Simulation summary

r²SCAN+rVV10 gives methylsilane adsorbed on Si0.5Ge0.5(100)-(2×1), with one H on each dimer atom (1.22 nm² cell) (remark: one random arrangement of the alloy) a shortest Si–H distance between the molecule and the surface (Si in the molecule, H in the surface) of 2.98 Å.
r²SCAN+rVV10 gives SiH4 adsorbed on Si(100)-(2×1), with one H on each dimer atom (1.18 nm² cell) a shortest Si–H distance between the molecule and the surface (Si in the molecule, H in the surface) of 2.96 Å.